Calculated properties

At the r2SCAN+rVV10 level, the band of the bend of CH bonded to two C and Mg (mixed with the C-C stretch of CH bonded to two C and Mg; the highest in wavenumber of 4 such; 2 modes per cell) at the reacting site after the step O-SiMe3* + MgCp2 → O-Mg(C5H5)* + Si(C5H5)Me3 (earlier: SiMe3(NMe2) binds at O-H and loses NMe2 as HNMe2) on (101) surface of α-cristobalite SiO2 with 4.9 Q³ silanols/nm² (supercell cross-section 1.6 nm²) (remark: such values missed their lab check in r2SCAN+rVV10; the product may have lower forms) shows an intensity-weighted centroid of the harmonic frequencies of 1073 cm⁻¹.